* Ta2Cr2C3 (space group #12), wavelength: 555, thickness: 200: GGA-PBEsol plasma energy (minimum over polarisation directions) 2.28 eV, intermediate-to-maximum principal plasma frequency ratio 0.86, reflectance R at λ = 555 nm 50 %, plasmonic figure of merit −ε′/ε″ at 555 nm 0.00, perceptual lightness L* 76.3, colour coordinate a* 4
* Zr4TaC4 (space group I4/m), wavelength: 633, thickness: 10: GGA-PBEsol plasma energy (minimum over polarisation directions) 3.36 eV, intermediate-to-maximum principal plasma frequency ratio 1, reflectance R at λ = 633 nm 46 %, plasmonic figure of merit −ε′/ε″ at 633 nm 0.00, perceptual lightness L* 73, colour coordinate a* 3
* Li4Pd3 (space group #139), wavelength: 2480, thickness: 10: r²SCAN plasma energy (minimum over polarisation directions) 5.45 eV, intermediate-to-maximum principal plasma frequency ratio 1, reflectance R at λ = 2480 nm 92 %, plasmonic figure of merit −ε′/ε″ at 2480 nm 2.17, perceptual lightness L* 79, colour coordinate a* 1
* ZrS (space group #129), wavelength: 930, thickness: 10: r²SCAN plasma energy (minimum over polarisation directions) 2.69 eV, intermediate-to-maximum principal plasma frequency ratio 1, width of the transparency window above the lowest plasmon 0.00 eV, reflectance R at λ = 930 nm 61 %, plasmonic figure of merit −ε′/ε″ at 930 nm 0.41, perceptual lightness L* 82